DFT-PBEsol predicts that AuW$_{3}$ (Pm-3n) (ε_[111] = +1.6%, uniaxial) (remark: doubtful) has a density of states within about 0.2 eV of the Fermi level of 0.623 states/eV per atom.
DFT-PBEsol predicts that CuTa2Sb3 (P-4m2) has a density of states within about 0.2 eV of the Fermi level of 0.552 states/eV per atom, a shear modulus (Hill average) of 82.38 GPa, a Young's modulus (Hill average) of 207.0 GPa, an elastic constant C11 of 206.7 GPa, an elastic constant C12 of 109.9 GPa and an elastic constant C13 of 94.65 GPa.
DFT-PBEsol gives WC-type molybdenum monocarbide ((0001)-plane biaxial strain: +0.75%) a density of states within about 0.2 eV of the Fermi level of 0.215 states/eV per atom, a mean Fermi velocity of 5.671 10⁵ m/s, an energy relative to the unstrained cell of 2.861 meV/atom and a mean in-plane stress, positive in tension of 5.821 GPa.
DFT-PBEsol predicts that Pb$_{2}$Ge$_{3}$C (Cm) (pressure: 2 GPa) has a density of states within about 0.2 eV of the Fermi level of 0.142 states/eV per atom.
vdW-DF2 predicts that AgPdHf (I4mm) has a density of states within about 0.2 eV of the Fermi level of 0.462 states/eV per atom and a mean Fermi velocity of 4.769 10⁵ m/s.
DFT-r2SCAN gives ZrHg2Sb (I-4m2) (-0.8% biaxial strain in the (001) plane) a density of states within about 0.2 eV of the Fermi level of 0.482 states/eV per atom, a mean Fermi velocity of 4.621 10⁵ m/s, an energy relative to the unstrained cell of 1.242 meV/atom and a mean in-plane stress, positive in tension of -1.223 GPa.
DFT-r2SCAN gives Al$_{4}$NiRh$_{2}$ (R-3m) a density of states within about 0.2 eV of the Fermi level of 0.278 states/eV per atom, a shear modulus (Hill average) of 81.92 GPa, a Young's modulus (Hill average) of 211.1 GPa, an elastic constant C11 of 288.9 GPa, an elastic constant C12 of 115.0 GPa and an elastic constant C13 of 107.4 GPa.
DFT-r2SCAN predicts that tetragonal Al3CoPtRu (P4mm, tetragonal) (biaxial ε∥ = +3%, (001) plane) has a density of states within about 0.2 eV of the Fermi level of 0.292 states/eV per atom, a spin polarisation near the Fermi level of -2.29 % and a largest spin moment on one atom of 0.754 μB.
DFT (LDA) predicts that GaAg$_{2}$Ca$_{3}$ (P4/mmm) has a density of states within about 0.2 eV of the Fermi level of 0.590 states/eV per atom.
DFT (LDA) gives SnIrSe$_{4}$ (P2/m) (using the IrSnS$_{4}$ cell parameters) a density of states within about 0.2 eV of the Fermi level of 0.330 states/eV per atom.
r²SCAN+SOC predicts that AlAg$_{2}$BaTe$_{4}$ (I-42m) has a density of states within about 0.2 eV of the Fermi level of 0.379 states/eV per atom.
DFT-PBEsol predicts that ZrTa3Pt2Ge4 (Cm) (-1% uniaxial strain along [001]) has a density of states within about 0.2 eV of the Fermi level of 0.384 states/eV per atom, an energy relative to the unstrained cell of 0.489 meV/atom and a uniaxial stress, positive in tension of -0.782 GPa.
optB86b-vdW predicts that Nb$_{3}$HfN$_{2}$ (P4mm) (using the HfW$_{3}$N$_{2}$ cell parameters) has a density of states within about 0.2 eV of the Fermi level of 0.602 states/eV per atom.
LAK predicts that TiWS$_{2}$Se$_{2}$ (P3m1) has a density of states within about 0.2 eV of the Fermi level of 0.293 states/eV per atom.
DFT (LDA) predicts that Pt$_{4}$Ca$_{5}$ (C2/m) ((001)-plane biaxial strain: +0.75%) (remark: doubtful: the k-mesh, or the interpolation on it, may be too coarse) has a density of states within about 0.2 eV of the Fermi level of 0.277 states/eV per atom.
AM05 predicts that Cu$_{3}$AgPt$_{2}$ (P4/mmm) has a density of states within about 0.2 eV of the Fermi level of 0.529 states/eV per atom.
EV93 predicts that NiZr$_{3}$O (Cmcm) has a density of states within about 0.2 eV of the Fermi level of 0.707 states/eV per atom.
rVV10 gives Ir2PtPd (P4/mmm) (on the lattice of Ir2PtNi) a density of states within about 0.2 eV of the Fermi level of 1.140 states/eV per atom and a mean Fermi velocity of 4.073 10⁵ m/s.
OFR2 gives IrFe$_{6}$Hf (P4/mmm) a density of states within about 0.2 eV of the Fermi level of 0.630 states/eV per atom, a spin polarisation near the Fermi level of 0.15 % and a largest spin moment on one atom of 2.643 μB.
DFT-PBEsol gives Fe3Co2Ni (P-3m1) a density of states within about 0.2 eV of the Fermi level of 1.222 states/eV per atom, a spin polarisation near the Fermi level of -76.74 % and a largest spin moment on one atom of 2.660 μB.
DFT-HSE06 predicts that AgPd$_{5}$ (C2/m) ((001) biaxial strain, ε$_{∥}$ = +2%, ε$_{⊥}$ = 0) has a density of states within about 0.2 eV of the Fermi level of 1.133 states/eV per atom.
DFT-r2SCAN gives GaNi$_{5}$As (P4/mmm) a density of states within about 0.2 eV of the Fermi level of 0.213 states/eV per atom.
LAK predicts that Cr6Al2O (P-3m1) has a density of states within about 0.2 eV of the Fermi level of 0.704 states/eV per atom.
DFT (LDA) gives CoAu7Si2 (I4/mmm) (on the lattice of CoPt7Si2) (remark: doubtful) a density of states within about 0.2 eV of the Fermi level of 0.806 states/eV per atom and a spin polarisation near the Fermi level of -58.66 %.